Ir4Al5 (P-1), on the lattice of Ag4Al5 by DFT (r2SCAN) -> average distance from each atom to its closest neighbor 2.549 Å, mean Ir-site bond distance (CN = 12) 2.875 Å
CsYCdCl₆ (P312), on the lattice of CsScCdCl6 by hybrid DFT (HSE06) -> average distance from each atom to its closest neighbor 2.718 Å, mean Y-site bond distance (CN = 6) 2.629 Å